Calculated properties

r2SCAN+rVV10//rev-vdW-DF2 predicts that SiClI* on Co/Si-terminated CoSi₂(110) (remark: the same calculation in rev-vdW-DF2 missed its lab check) has an E_f (vs. HCl(g), SiH₄(g), HI(g), H₂(g)) of -2.79 eV. RPBE//rev-vdW-DF2 gives CH3CH2O adsorbed on Ru(0001) precovered with 3.1 Me-amd per nm² (1.59 nm² cell, Me-amd: N,N'-dimethylacetamidinate) (remark: the same calculation in rev-vdW-DF2 missed its lab check on clean surfaces) a ΔEf (vs. CH₄(g), H₂O(g), H₂(g)) of 3.23 eV. HISS gives interstitial Si near the interface of HfO2/SiO2 on Si(001) (2.5 Å into the amorphous HfO2 from interface 2, the first interface of SiO2 with HfO2, bonded to 1 Hf + 3 O at charge +2, bonded to 1 Hf + 3 O at charge 0, Fermi level at the VBM of Si, against Si) (remark: one site in one model; not checked against measurements) a formation energy (q = +1) of 0.92 eV. optB88-vdW//rev-vdW-DF2 predicts that AlH(pentane-2,4-dionate) adsorbed on Al-terminated NiAl(100) (acac: acetylacetonate) (remark: the same calculation in rev-vdW-DF2 missed its lab check) has a formation energy taking Al(s), CH₄(g), H₂O(g) and H₂(g) as the reference states of 0.66 eV. RPBE//rev-vdW-DF2 predicts that Nb(CH₃) adsorbed on silicon-terminated NbSi₂(101̄2) after deposition of 9.8 at./nm² of silicon (simulation cell of 1.53 nm² in the surface plane) (remark: the same calculation in rev-vdW-DF2 missed its lab check on clean surfaces) has a formation energy referenced to solid Nb and gas-phase CH₄ and H₂ of -0.21 eV and a weakening of adsorption relative to the clean surface (positive if weaker) of -0.56 eV. optB88-vdW//rev-vdW-DF2 predicts that EtCp adsorbed on Al/Ru-terminated RuAl(110) (remark: the same calculation in rev-vdW-DF2 missed its lab check) has a ΔE_form (ref. CH₄(g) and H₂(g)) of 5.33 eV. optB88-vdW//rev-vdW-DF2 predicts that C₂H₅ on the (111) surface of rhodium precovered with 5.0 iodine atoms per nm² (simulation cell of 1.01 nm² in the surface plane) (remark: the same calculation in rev-vdW-DF2 missed its lab check on clean surfaces) has a ΔE_form (ref. CH₄(g) and H₂(g)) of 1.46 eV and a weakening of adsorption relative to the clean surface (positive if weaker) of 0.55 eV. optB88-vdW//rev-vdW-DF2 gives SiHCl2 adsorbed on Si-terminated tetragonal WSi2(112) precovered with 14.5 O per nm² (1.24 nm² cell) (remark: the same calculation in rev-vdW-DF2 missed its lab check on clean surfaces; the surface itself rearranges; the layer rearranges into a higher form than its reference, and a lower one may exist; an adsorbed state may be short-lived; the layer has a lower arrangement that the search missed; may include a further rebuilding of the surface) a ΔEf (vs. HCl(g), SiH₄(g), H₂(g)) of -1.10 eV and a weakening of adsorption relative to the clean surface (positive if weaker) of 1.65 eV.